Simulation summary

## orthorhombic Mg2Au3Ag3 [Immm], (010) facet, 9.6 Å film
r²SCAN results
electron work function: 4.28 eV

## PtSi [I4/mcm], (101) surface, 8.0 Å film
r²SCAN+SOC results
electron work function: 4.71 eV
experiment: PtSi (Pnma): work function = 5.4 eV (300 K)

## orthorhombic Hf3CoGe2 [Pnma], (100) facet, 15.8 Å film
HSE06 results
electron work function: 4.24 eV

## orthorhombic Ag2Cu3Al8 [Cmmm], (110) facet, 6.8 Å film
PBEsol results
electron work function: 4.42 eV

## cubic CaPdBi [F-43m], (110) facet, 11.8 Å film
MS-PBEl results
electron work function: 3.48 eV

## rhombohedral Ru4Ir [R-3m], (10-11) facet, 9.2 Å film
HSE06 results
electron work function: 4.53 eV

## tetragonal BaMg2AuSi [I4mm], (100) facet, 9.1 Å film
HSE06 results
electron work function: 3.12 eV

## trigonal Cr2Al [P-3m1], (10-10) facet, 7.0 Å film
PBEsol results
electron work function: 4.01 eV

## orthorhombic ScZrZn2 [Cmcm], (010) facet, 4.7 Å film
LDA results
electron work function: 3.70 eV

## rhombohedral NiCu4Al2 [R3m], (11-20) facet, 6.6 Å film
r²SCAN+rVV10 results
electron work function: 4.47 eV

## cubic BeCu [Pm-3m], (110) facet, 15.1 Å film
TM results
remark: doubtful: the cell isn't fully relaxed
electron work function: 5.14 eV

## tetragonal AgAl3 [P4/nmm], (100) facet, 7.2 Å film
PBEsol results
electron work function: 4.17 eV

## orthorhombic ScTe3 [Cmcm], sheet, 2 layers
rVV10 results
electron work function: 4.84 eV

## tetragonal TaZn8 [I4/mmm], (100) facet, 16.3 Å film
WC results
electron work function: 3.95 eV

## FePt2Ni, (100) film, about 9 Å thick, with Ru for the outermost Fe
HLE17 results
remark: doubtful
electron work function: 5.59 eV

## orthorhombic Au3CuGa2 [Pmmn], (010) facet, 10.7 Å film
GAM results
remark: doubtful
electron work function: 4.26 eV

## In5Ge, (010) film, about 8 Å thick, with Sn for the outermost In
PBEsol results
remark: doubtful
electron work function: 3.80 eV

## orthorhombic CrMoAs2 [Pmc2_1], (110) facet, 8.7 Å film
r²SCAN results
remark: doubtful
electron work function: 4.91 eV

## LaRhGe, (11-20) film, about 8 Å thick (on the ordered crystal's own axes), with Pb for the outermost Ge
r²SCAN results
electron work function: 3.89 eV

## orthorhombic Ti5Ge [Cmmm], (010) facet, 12.7 Å film
HSE06 results
electron work function: 4.59 eV

## tetragonal Zr2TiAu [P4/mmm], (110) facet, 8.8 Å film
r²SCAN results
electron work function: 3.92 eV

## rhombohedral Pd3Ge4 [R-3m], (11-20) facet, 5.9 Å film
PBEsol results
electron work function: 4.67 eV

## ZnGaBi [F-43m], (110) surface, 13.9 Å film
rev-vdW-DF2 results
remark: doubtful
electron work function: 4.25 eV

## TaSiP, (100) film, about 8 Å thick (on the ordered crystal's own axes)
LDA results
electron work function: 4.92 eV